DFT results

Compound, Symmetry, Functional, Result
MnRuSi2, P4/mmm, r2SCAN meta-GGA, wavelength of the reflectance dip 720 nm; reflectance at the dip 31 %
monoclinic Ba3 La2 Pu1 Te6, "C2/m, monoclinic", r²SCAN+rVV10, V/N 37.5 Å^3/atom
triclinic O10 Sr1 V4, "P-1, triclinic", r²SCAN+U, vanadium 3d occupation number per atom 2.9; occupied V 3d band center relative to the valence band maximum -4.40 eV; oxygen 2p occupation number per atom 4.8; occupied O 2p band center relative to the valence band maximum -4.00 eV
tetragonal Ag1 Mn1 Zn2, "P4/mmm, tetragonal", r2SCAN meta-GGA, largest spin magnetic moment in an atom-centered sphere 3.84 μB
cubic iridium trifluoride (IrF3), "Fd-3m, cubic", r2SCAN meta-GGA, elastic constant C11 67.9 GPa; elastic constant C12 24.5 GPa; elastic constant C44 27.0 GPa
orthorhombic Ir1 U1, "Cmcm, orthorhombic", r2SCAN meta-GGA, size of the spin moment per uranium atom with spin-orbit interaction included 1.62 μB
cubic Bi1 H1 Ti3, "Pm-3m, cubic", r2SCAN meta-GGA, interband ε2 at 3 eV 8.0; interband ε2 at 5 eV 9.1
Sc2Rh5InB2, P4/mbm, r2SCAN meta-GGA, ratio of absorption cross-section to particle volume for a small sphere suspended in water at wavelengths of 400 to 700 nm 14 μm²/μm³; ratio of absorption cross-section to particle volume for a small sphere suspended in water at wavelengths of 700 to 1350 nm 4.9 μm²/μm³